First-principles data

1. AsK<sub>2</sub>Rb in #225: r2SCAN volume 33.8 Å³ per atom